First-principles data

wurtzite gallium nitride, Mn–Li complex (Mn_Ga–Liᵢ), charge +1, spin 2, about C1 symmetry, nucleus: Mn with 4 N at 1.91 to 2.13 Å and 1 Li at 2.35 Å, part of the defect and with the most spin
functional: HSE
remark: not checked against measurements
C_Q(⁵⁵Mn): -50.5 MHz
electric field gradient asymmetry parameter: 0.66